| Compound | Symmetry | Case | Theory | Result |
|---|---|---|---|---|
| Fe5Pt3Ni2 | P4/mmm, No. 123 | - | SevenNet-0 (machine-learned potential) | volume 12.9 Å³/atom |
| ordered ZnSe0.25Te0.75 | P-4m2, No. 115 | - | r²SCAN | theoretical minimum vertical band gap 1.613 eV |
| CdBiSbTe4 | - | 2D sheet | rSCAN | ionization potential (IP) 5.29 eV |
| SnTiO4 | Pmn21, No. 31 | - | rigid-ion Morse (force field) | volume 11.2 Å³/atom |
| Hf3Si3N8 | R-3m | - | PET-OMat-S (machine-learned potential) | volume 11.0 Å³/atom |
| Mg2CrSeO8 | Amm2 | - | CHGNet 0.3.0 (machine-learned potential) | Voigt–Reuss–Hill shear modulus 25.80 GPa; E_VRH 65.96 GPa; ν_VRH 0.278; polycrystalline longitudinal elastic wave velocity vl 5.000 km s⁻¹; transverse sound velocity vt of the polycrystalline aggregate 2.771 km s⁻¹; θD from the mean sound velocity 394.2 K |
| CaMgNH | I41md, No. 109 | - | PBE+D3(BJ) | lowest Γ-point phonon frequency excluding acoustic modes (imaginary reported as negative) 120.2 cm-1; average high-frequency dielectric constant 6.098; static refractive index n(0) averaged over directions 2.470 |
| Lu3NiO6 | Cmc21, No. 36 | - | PBE+U | lattice parameter a 8.659 Å; lattice parameter b 10.85 Å; c-axis lattice parameter 5.314 Å |
| TeO2 | - | 2D sheet | HSE06@PBE | theoretical energy band gap 3.70 eV |
| Ti4AlSiC2 | Pm, No. 6 | pressurized to 15 GPa | PBE | D(E) averaged from about 0.2 eV below to about 0.2 eV above EF 0.394 states/eV per atom |
| CuGaSiO4 | Cc, No. 9 | (001) plane strained biaxially by -0.5% | HSE06 | theoretical energy band gap 1.78 eV |
| GeSi2N4 | P21/m, No. 11 | - | HSE06@PBE | theoretical energy band gap 5.40 eV |